{"compound": "Ga8P3As3Sb2", "space_group": "Amm2", "system": "Cd substituting for Ga (next to 4 As), 1 in 16", "method": "DFT (PBEsol)", "substitutional energy [eV]": 0.74}